First-principles data

r²SCAN+rVV10 run on AlBN2 (Cm, monoclinic), +1% biaxial strain in the (100) plane finished: longest center-to-vertex distance in the B coordination polyhedron = 1.522 Å, out-of-plane strain ε_⊥ for the (100) orientation = -0.757 %